Simulation summary

Formula & Space group & System & Functional & Remark & Result \\
\hline
GaN in the flat-layer P6_3/mmc-type hexagonal structure (planarity imposed), 25% of cation sites occupied by Sc & - & in-plane cell vectors of the wurtzite phase's (0001) plane scaled by -1% biaxial strain, one special quasi-random Ga$_{36}$Sc$_{12}$N$_{48}$ cell & LDA & not checked against measurements & energy above the wurtzite film 438.7 meV per formula unit \\
In-Ga-Zn oxide (amorphous, 1:3:2 metal atomic ratio) & - & In atom (with a share of the trapped electrons; neighbours O at 2.25, 2.30, 2.35, 2.56 and 2.64 Å; nearest metal Zn at 2.84 Å; 3.27 Å from the defect) at interstitial H (charge -1; as a hydroxyl; nearest metals Ga at 2.3 Å, Zn at 2.6 Å, Ga at 2.7 Å, Zn at 2.9 Å and Zn at 3.3 Å) & LAK ΔSCF on r2SCAN geometries & not checked against measurements; a learned potential made the glass; metals trap two of the electrons, and in HSE06 such forms are almost never as stable as charge +1; without the cell's charged background, about 0.2 eV higher per unit of positive charge & ΔBE(In 3d) relative to the In mean in the defect-free film -0.44 eV \\
clean Al(111) & - & F atom (in F5W; bonded to W, and to Al of the surface; one of 2 alike) of reacted WF6 (split into F5W (on Al) and F (on Al)), adsorbed at an areal density of 0.91/nm² & PBEsol ΔSCF on r2SCAN+rVV10 geometries & not checked against measurements; other products may be lower & ΔE$_B$(F 1s) relative to W-bonded F in WF$_6$ gas with the surface's pre-adsorption work function added -4.38 eV \\
gas-phase dissociation TiCpCl3 → TiCpCl2 + Cl & - & - & B2GP-PLYP-D3(BJ)//ωB97X-D3(BJ) & not checked against measurements & bond dissociation energy at 0 K 3.84 eV \\
initially bare InP(110), after adsorbing 20.4 F per nm² & - & removal of one surface atom as PF3(g), 1.47 nm² cell & HSE06//r2SCAN+rVV10 & not checked against measurements; a rebuilt layer, which a real surface needn't reach; an upper bound & lowest-energy removal cost among the sites examined, any ligands taken off the surface 0.06 eV \\
glassy InGaZnO$_4$ & - & In atom (bonded to 5 O; to 6 O without the defect; 2.33 Å from the defect) at an O vacancy (charge +2; the missing O was bonded to 1 In, 2 Ga and 1 Zn; nearest metals In at 2.3 Å, Zn at 2.3 Å, Ga at 2.4 Å, Ga at 2.7 Å and Ga at 2.9 Å) & r2SCAN & such values missed their lab check, which had only other elements; a learned potential made the glass; includes a lasting rearrangement of the glass & nuclear quadrupole interaction constant C_Q(¹¹⁵In) 235 MHz; EFG asymmetry parameter η 0.77 \\
interface-adjacent O vacancy in the SiO$_2$/4H-SiC(11$\bar{2}$0) heterostructure & - & 2.0 Å deep in the a-SiO$_2$ layer measured from interface 1, bonded to 2 Si & HISS & one site in one model; the carrier is trapped on other atoms nearby; the same calculation in HSE06 missed its lab check & effective correlation energy U (negative for negative-U behavior), charge state 0 3.56 eV \\
β-silicon nitride & - & H$_{\mathrm{i}}$-Ti$_{\mathrm{Si}}$, charge -2, spin 1/2, about Cs symmetry, nucleus: H with 2 Si at 1.75 Å and 1 Ti at 1.78 Å, part of the defect, 1.78 Å from the atom with the most spin & PBEsol on HSE06 geometries & - & ¹H isotropic hyperfine coupling constant -15.7 MHz; ¹H dipolar hyperfine coupling T (A∥ = a$_{iso}$ + 2T) 9.48 MHz; atomic spin population (Voronoi partitioning) 0.014 electrons \\
the reaction AlCl3I* → AlCl2I* + Cl* on Al/Sc-terminated Al3Sc(111) & - & - & harmonic transition-state theory on optB88-vdW//rev-vdW-DF2 & the same calculation in rev-vdW-DF2 missed its lab check on barriers & decadic logarithm of the forward rate coefficient in s⁻¹ at 200 °C 10.0; decadic logarithm of the forward rate coefficient in s⁻¹ at 300 °C 10.4; decadic logarithm of the forward rate coefficient in s⁻¹ at 400 °C 10.7; lg(k$_{rev}$/s⁻¹) at 300 °C, site-normalised, unit coverages 4.0 \\
a 4-layer stack of BN in Ab Ba Ac Ca stacking & - & sites lettered from the bottom, anions in capitals & optB86b-vdW & not checked against measurements & mean electrostatic potential at the atomic positions in layer 2 referenced to that in layer 1 (bottom layer counted first) 25.8 mV; mean electrostatic potential at the atomic positions in layer 3 referenced to that in layer 2 (bottom layer counted first) 140.7 mV; mean electrostatic potential at the atomic positions in layer 4 referenced to that in layer 3 (bottom layer counted first) -19.0 mV \\
Si in place of Zn at the 180° domain wall on (21-30) in wurtzite ZnO & - & an IDB* with a kink every 2½ cells, whose step moves those kinks, charge +2, one defect per 89 Å² of wall & r2SCAN+rVV10 & not checked against measurements; uncorrected for its images' field, which can attract the wall & domain-wall step barrier through the defect, easier direction 0.879 eV; energy barrier for the domain wall to step through the defect in the harder direction 0.889 eV; overall energy barrier for the domain wall to pass the defect, easier direction 0.879 eV; overall activation energy for the domain wall to cross the defect, harder direction 1.007 eV \\
clean W(110) & - & MoOF4 adsorbed on a full inhibitor layer of (dimethylamino)trimethylsilane (bound by SiMe3(NMe2) → SiC5H14N* + ½ H2; 2.0 per nm²), less one molecule per cell,, lateral cell area: 1.48 nm² & optB88-vdW//r2SCAN+rVV10 & not checked against measurements & molecular adsorption energy, E(surface + molecule) − E(surface) − E(molecule) -4.22 eV \\
the first transition state in the aqueous cleavage of the Si-N bond of Si(NH2)F2-N(SiH3)2 (a cluster model of silicon nitride) by OH⁻ & - & 3 further explicit waters, etchant at 1 mol/L, associative path; at this point: Si-O forms and H transfer & ωB97M-V/SMD//B3LYP-D4 & - & bond order (Wiberg) of the Si–N linkage to the departing fragment 0.76; IAO charge on the central Si atom 1.92 e; leaving N atom charge (IAO) -1.34 e; Wiberg bond index (WBI) for the incipient Si–O bond 0.14 \\
SiOCH model surface of methylated a-SiO$_2$ (2.8 Si-CH$_3$/nm², 1.4 OH/nm²) & - & reaction OH* + HCOOH → O2CH* + H2O, lateral cell area: 1.45 nm² & optB88-vdW//r2SCAN+rVV10 & not checked against measurements; one patch of a glass that a learned potential made; the slab may have a lower form & energy change of reaction from isolated reactants to adsorbed products -0.33 eV; reaction energy including product desorption, relative to the separated reactants 0.05 eV; ΔE$_{des}$ (gaseous product) 0.38 eV \\
cubic strontium titanate & Pm$\bar{3}$m, cubic & P$_{\mathrm{i}}$, Δμ$_i$ = 0 for all elements, relative to the elemental phases & HSE06 & a lower state may be missing; an unsure finite-size correction; not checked against measurements & formation energy with the Fermi level at midgap -1.27 eV; thermodynamically stable charge state at E$_F$ = E$_{VBM}$ + E$_g$/2 5 e; formation energy in the +5 charge state with the Fermi level at the valence band maximum -9.60 eV \\
periclase (magnesium oxide) & - & As$_{\mathrm{O}}$, 1E20 defects/cc, defect charge -1, free-carrier scattering off & HSE06 (partly with r2SCAN force constants) + T-matrix and Boltzmann transport & the same calculation in r2SCAN missed its lab check on dopants that give free carriers; the defect's scattering is probably a little low & lattice thermal conductivity at 300 K with defect scattering from force-constant changes only 37.1 W/mK \\
BHF$_2$ on the (211) surface of iridium & - & - & RPBE//rev-vdW-DF2 & the same calculation in rev-vdW-DF2 missed its lab check; some starts fell apart, so it may be short-lived & surface binding energy of the adsorbate, E$_b$ (negative if bound) 0.12 eV; formation energy (gas-phase references: HF, BH$_3$, H$_2$) -2.60 eV \\
amorphous Al$_2$O$_3$ surface at a coverage of 7.2 OH per nm² & - & I atom (bonded to Ti) of intact adsorbed TiI4, adsorbed at an areal density of 0.90/nm² & r2SCAN ΔSCF on r2SCAN+rVV10 geometries & not checked against measurements; one small patch, and a learned potential made the glass; the surface is metastable, as it has a lower form; partly dissociated, with a bond stretched by over 18%; a bond of the surface opens & core-level I 3d5/2 binding-energy shift (relative to I bonded to Ti in gaseous titanium tetraiodide) -2.80 eV; initial-state part of the I 3d5/2 shift (relative to I bonded to Ti in gaseous titanium tetraiodide) -1.96 eV; final-state (screening) part of the I 3d5/2 shift (relative to I bonded to Ti in gaseous titanium tetraiodide) -0.84 eV \\
monoclinic (P21/c) HfO2 with Gd on 6.25% of the cation sites and compensating vacancies on 1.56% of the O sites & - & clamped to the polar phase's (111) plane at 0% biaxial strain, in its own lowest orientation, one quasi-random Hf30Gd2O63 cell & LDA & not checked against measurements; the monoclinic phase is strongly distorted & average clamped static dielectric constant 25.3; clamped static ε$_⊥$, with the long axis at approx. 55° and the twofold axis at approx. 55° to the film normal and the normal within its acute angle 23.5; average high-frequency dielectric constant ε$_∞$ 4.94; lowest principal static dielectric constant at constant strain 17.3; intermediate principal clamped static permittivity ε^S 23.1; largest principal static ε$_r$ at constant strain 35.4 \\
the aqueous cleavage of the Si-O bond of SiF3-OSi(OH)3 (a cluster model of SiO2) by HF & - & 3 further explicit waters, etchant at 1 mol/L, associative path & ωB97M-V/SMD//B3LYP-D4 & this method missed its lab check & electronic energy change from the isolated reactants to intermediate 3 (adduct) -74.6 kJ mol⁻¹; electronic energy of the fourth transition state (Si–O bond breaking) with respect to the isolated reactants -52.5 kJ mol⁻¹; E$_{el}$(product complex) − E$_{el}$(separated reactants) -67.2 kJ mol⁻¹ \\
Nb$_3$Te$_4$ (niobium telluride) & P6$_3$/m, hexagonal & r2SCAN-relaxed structure & LAK & without dispersion, so weakly bound layers or chains may lie too far apart & areal ballistic conductance for transport normal to the (0001) plane 0.298 ×10¹⁵ S/m²; areal ballistic conductance for transport normal to the (10$\bar{1}$0) plane 0.0409 ×10¹⁵ S/m²; areal ballistic conductance for transport normal to the (11$\bar{2}$0) plane 0.0406 ×10¹⁵ S/m²; areal ballistic conductance for transport normal to the (10$\bar{1}$1) plane 0.277 ×10¹⁵ S/m² \\
In-Ga-Zn oxide (amorphous, 1:4:1 metal atomic ratio) & - & Ga atom (neighbours O at 1.86, 1.91, 1.92 and 2.13 Å; H at 1.83 Å; nearest metal Ga at 3.00 Å; 1.83 Å from the defect) with the most spin in its sphere at an O vacancy holding two H (charge +1; as H2; the missing O was bonded to 1 In and 2 Ga; nearest metals Ga at 2.1 Å, In at 2.5 Å, Ga at 2.6 Å, Ga at 2.9 Å and Ga at 3.4 Å) & HSE06 on r2SCAN geometries & not checked against measurements; a learned potential made the glass; this method's Ga and In couplings were 30 to 70% too small in two measured radicals; the isotropic part lacks core polarization; this form is never the stable one in HSE06 & ⁶⁹Ga isotropic HFC constant 1434 MHz; smallest-magnitude principal component of the ⁶⁹Ga HFC tensor 1371 MHz; gallium-69 principal hyperfine parameter A of intermediate magnitude 1373 MHz; ⁶⁹Ga hyperfine tensor eigenvalue of greatest magnitude 1559 MHz \\
the reaction CH3C(NH)NH2* → CH3C(N)NH2* + H* on Co(0001) & - & - & rev-vdW-DF2 & - & N-H separation at the saddle point for the dissociating bond 1.45 Å; magnitude of the TS imaginary frequency with the slab atoms held fixed 1104 cm-1; q$_{Bader}$(ads) at the TS -0.54 e; zero-point energy contribution to the forward activation barrier -0.18 eV \\
zinc telluride (ZnTe) & F$\bar{4}$3m, cubic & APB on (110), after shear displacement parallel to the boundary plane, starting from the ideal structure & HSE06 on r2SCAN geometries & not checked against measurements & fault energy per unit area 1243 mJ/m² \\
NbPd2 & Immm & - & HSE06 & not checked against measurements & areal ballistic conductance for transport normal to the (001) plane 0.578 ×10¹⁵ S/m²; areal ballistic conductance for transport normal to the (100) plane 1.01 ×10¹⁵ S/m²; areal ballistic conductance for transport normal to the (010) plane 0.888 ×10¹⁵ S/m²; areal ballistic conductance for transport normal to the (110) plane 0.992 ×10¹⁵ S/m²; areal ballistic conductance for transport normal to the (101) plane 0.997 ×10¹⁵ S/m²; areal ballistic conductance for transport normal to the (011) plane 0.844 ×10¹⁵ S/m² \\
zincite (zinc oxide) & - & C$_{\mathrm{O}}$, charge 0, spin 1, about C1 symmetry, nucleus: Zn with 3 O at 1.96 to 1.98 Å and 1 C at 2.05 Å, 2.05 Å from the atom with the most spin & r2SCAN on HSE06 geometries & - & ⁶⁷Zn quadrupolar coupling constant C$_Q$ -9.59 MHz; atomic spin population (Voronoi partitioning) 0.096 electrons \\
4H-silicon carbide & - & Re$_{\mathrm{Si}}$, at the k site of Si, total magnetic moment 2 μ_B for q = +1 and 1 μ_B for q = 0 & r2SCAN + one-dimensional multiphonon theory with HSE06 coupling & other routes probably dominate; depends on where the coupling is taken; such values missed their lab check badly, and real capture can be far faster & direct multiphonon electron capture cross-section at 300 K, charge state +1 3.6e-17 cm² \\
reaction Al(CH3)* → Al* + CH3* on Al-terminated Al3Ta(110) & - & - & optB88-vdW//rev-vdW-DF2 & this method puts whole depositions too far uphill & reaction energy at infinite separation of the adsorbed species -0.09 eV \\
zincblende GeSi & - & V$_{\mathrm{Ge}}$, an ordered alloy, charge -1, spin 1/2, about Cs symmetry, nucleus: Ge with 4 Si at 2.40 to 2.47 Å, 5.62 Å from the atom with the most spin & HSE06 & a lower, rearranged state exists; the state is in doubt; the ground state is unsure; the isotropic part lacks core polarization & ⁷³Ge hyperfine principal value A$_1$ (ordered by increasing magnitude) -21.5 MHz; principal HFCC A(⁷³Ge), intermediate in magnitude -22.2 MHz; ⁷³Ge principal hyperfine coupling constant (largest in magnitude) -30.7 MHz \\
gaseous NiCp(allyl)⁻ & - & anion of: (allyl)(cyclopentadienyl)nickel & ωB97M-V//ωB97X-D3(BJ) & - & spin multiplicity of the lowest electronic state 2 \\
Ta_4 cluster on the clean GaN(10$\bar{1}$0) surface & - & without surface reaction & r2SCAN+rVV10 & this method missed its lab check; rests on an intact structure that is metastable against reacting with the surface; the flat form isn't level & energy of the heaped or upright form less the flat-lying form 2.05 eV \\
bare Pnma-NiSi(010) (shortest cell edge along b) & - & Cl atom (bonded to Zr, and to Ni of the surface) of intact adsorbed ZrCl4, adsorbed at an areal density of 0.89/nm² & r2SCAN+rVV10 & the thin slab distorts; the surface is metastable, as it has a lower form; a bond of the surface opens & bond distance R(Cl–Zr) 2.48 Å; r(Cl_ads–Ni_surf) 2.33 Å; height h above the top non-H atom of the adsorbate-free slab 2.4 Å \\